Calculated properties

CdNa2Te2(010) surface (Ibam) was studied in r²SCAN+rVV10, where its ionization potential equals 5.04 eV.
Within r²SCAN+rVV10, Mg3NiSb (R3m) is found to have an E_f of -0.24 eV atom⁻¹.
Within DFT (r2SCAN), B2Fe5Si (I4/mcm) is found to have an elastic shear modulus of 127 GPa and an E-modulus of 316 GPa.
AgF6Mg2 (P4_2/mnm) was studied in hybrid DFT (HSE06), where its mean atomic volume equals 12.2 A^3/atom.
Within r²SCAN+rVV10, AsIr2O5 (Immm) is found to have a net magnetization of 0.00 μB/atom.
Ba6Si (P-62m) was studied in DFT (r2SCAN), where its site magnetic moment (max.) equals 0.10 μ_B, its magnetic polarization J equals 0.00 T and its absolute DOS spin polarization at EF equals 0.00 %.
B2CaO8Si2 (P-1) was studied in hybrid DFT (HSE06), where its theoretical bandgap energy equals 8.03 eV.
Within DFT (r2SCAN), Lu2BeO4 (I-42d) is found to have a bulk elastic modulus of 169 GPa.
Within DFT (r2SCAN), BLi5O4 (Pbca) is found to have a net magnetization of 0.00 μB/atom.
Within r²SCAN+U, orthorhombic CuGeO3 is found to have an elastic shear modulus of 30 GPa and an E-modulus of 76 GPa.
Within DFT (r2SCAN), Co2Ga3Pd (P-3m1) is found to have a bulk elastic modulus of 167 GPa.
Within r²SCAN+rVV10, BCoTe3 (P2_1) is found to have an E_f of -0.04 eV atom⁻¹.
H4MnN2 (P4_2/nmc) was studied in r²SCAN+rVV10, where its elastic shear modulus equals 14 GPa and its E-modulus equals 37 GPa.
Within r²SCAN+DMFT at 600 K with a fixed double counting, Fe3MoY2 (P6_3/mmc) (double counting: fixed, bands: r2scan, kelvin: 600) is found to have a proportion of states on the magnetic ions at the poorer edge of the DMFT band gap, defined as 0 if the gap is absent or set by a broad band of 0.00 %.
RhSbSe5Zr (P2/m) was studied in r²SCAN+rVV10, where its mean atomic volume equals 24.9 A^3/atom.
Se3Ti2 (R-3) was studied in DFT (r2SCAN), where its theoretical smallest direct gap equals 0.69 eV.
CoN5Ti2Y2 (C2/m) was studied in DFT (r2SCAN), where its mean atomic volume equals 11.3 A^3/atom.
Within DFT (r2SCAN), B2Fe3Gd(20-21) surface (P6/mmm) (remark: perhaps lowered by a distortion) is found to have a surface energy of 2.04 J/m^2.
MgP4Pd5 (P4/mbm) was studied in r²SCAN+rVV10, where its mass per unit volume equals 7.34 g/cm3, its energy above the convex hull of competing phases equals 51 meV atom⁻¹, its cohesive energy (E_coh) equals 4.35 eV atom⁻¹ and its density of states at the Fermi energy equals 0.28 per eV per atom.
O8Ti5 (P1) was studied in hybrid DFT (HSE06), where its mass per unit volume equals 4.34 g/cm3 and its energy above the convex hull of competing phases equals 176 meV atom⁻¹.
Ga3O7V(11-20) surface (R3m) was studied in DFT (r2SCAN), where its surface energy equals 1.56 J/m^2.
Within r²SCAN+rVV10, CuSTeY (Pnma) is found to have an E_f of -1.33 eV atom⁻¹.
Nd2O6VZr (P2_1/c) was studied in DFT (r2SCAN), where its elastic shear modulus equals 74 GPa and its E-modulus equals 193 GPa.
NaO3Ru(010) surface (Pnma) was studied in DFT (r2SCAN) (remark: may be polar), where its surface energy equals 1.11 J/m^2.